First-principles data

At the SCAN+rVV10 level, La4FeRuRh2Ge8 (Cm) (remark: doubtful: it includes the strain energy of another functional's geometry) shows a mixing enthalpy with respect to Amm2 La2FeRhGe4 and Amm2 La2RuRhGe4 of -2.122 meV atom⁻¹.